First-principles data

W<sub>4</sub>Ni<sub>2</sub>O<sub>11</sub>Te<sub>2</sub> (space group I4/mmm, tetragonal) | r²SCAN | bulk modulus B<sub>0</sub> 138 GPa
Pd<sub>11</sub>NiZr<sub>4</sub> (space group Amm2, orthorhombic) | r²SCAN | V/N 15.8 A^3/atom
Be<sub>3</sub>Li<sub>10</sub>O<sub>8</sub> (space group P2/c, monoclinic), V<sub>Be</sub><sup>×</sup> | r²SCAN | ΔM<sub>tot</sub> per vacancy 1.99 μB
Mg<sub>2</sub>K<sub>4</sub>SiAs<sub>4</sub> (space group I-42m, tetragonal) | r²SCAN | r2SCAN-calculated ε<sub>inf</sub> 5.65
CoNi2Pd (space group P4/mmm) | r²SCAN | ΔH<sub>f</sub> 0.05 eV/atom
copper(II) ferrite (space group P4<sub>1</sub>22, tetragonal) | r²SCAN | maximum atomic magnetic moment μ<sub>max</sub> 3.74 μB | saturation magnetic polarisation J<sub>s</sub> 0.16 T | min(E<sub>non</sub>-FM) − E<sub>FM</sub> -225 meV per magnetic atom; vs observed: CuFe2O4 (tetragonal spinel, I41/amd): saturation magnetisation 0.17 T (298 K, slow cooled)
PtK<sub>2</sub>C<sub>2</sub> (10-10) surface (space group P-3m1, trigonal), slab: large | the study of adsorption in HSE06 (starting from r2SCAN's structures) | ΔE_H* (HSE06) 0.56 eV
Li2Si2O3Se2 (space group P2) | r²SCAN | bulk modulus B<sub>0</sub> 29 GPa
NiP (space group Cmc21) | r²SCAN | modulus of rigidity (G) 83 GPa | Young's modulus 215 GPa
NbZnGaAl (space group Pmmm), (111) surface | r²SCAN | surface formation energy 0.98 J m⁻²
Be<sub>3</sub>Zn<sub>2</sub>Te<sub>5</sub> (space group C2, monoclinic) | DD-r2SCANH with spin-orbit coupling | calculated E<sub>g</sub> 2.79 eV
BaSrSF2 (space group I4mm) | r²SCAN | V/N 21.3 A^3/atom
YTm<sub>2</sub>SiO<sub>5</sub>N (space group Cmc2<sub>1</sub>, orthorhombic) | DD-RSH-CAM (remark: 4f levels left out) | calculated smallest vertical gap relative to the band gap E<sub>g</sub>, both from DD-RSH-CAM 0.02 eV
Cr<sub>12</sub>InLu<sub>7</sub>O<sub>48</sub> (space group C2, monoclinic) | HSE | calculated E<sub>g</sub> 3.33 eV
RhTaGe (space group F-43m, cubic), H<sub>i</sub> | r²SCAN (remark: in a cell of 12 atoms, may include the filling of a band) | E<sub>bind</sub> (single H interstitial) -1.70 eV
Pt<sub>3</sub>NiCs<sub>2</sub>Ge<sub>4</sub> (space group P1, triclinic) | r²SCAN | magnetic moment per atom 0.00 μ_B/atom